| Crystal | Space group | Method | Result |
|---|---|---|---|
| HgPdK2H6 | No. 225 | r²SCAN | mean atoms-in-molecules (AIM) basin volume for K 20.8 Å³; mean atoms-in-molecules (AIM) basin volume for Pd 19.1 Å³; mean atoms-in-molecules (AIM) basin volume for Hg 32.9 Å³; mean atoms-in-molecules (AIM) basin volume for H 8.6 Å³ |
| Hf5O2 | C2/c | r²SCAN | cell volume per atom 16.3 Å³ per atom |
| GdRh2 | Fd-3m | r²SCAN | EFG tensor eigenvalue Vzz for Gd 0.00 ×10²¹ V/m²; EFG tensor eigenvalue Vzz for Rh -6.24 ×10²¹ V/m²; electric field gradient asymmetry η at the rhodium nucleus 0.00 |
| NbTaB3 | No. 63 | r²SCAN | absorption cross section per unit volume of a small sphere in water from 400 to 700 nm 16 μm²/μm³; absorption cross section per unit volume of a small sphere in water from 700 to 1350 nm 4.4 μm²/μm³ |